{"compound": "tetragonal VTiCN", "space_group": "P4/mmm", "system": "uniaxial strain ∥ [001]: +2%, transverse dimensions constant", "method": "GFN1-xTB (tight binding)", "energy relative to the unstrained cell [meV/atom]": 4.735, "uniaxial stress, positive in tension [GPa]": 7.562}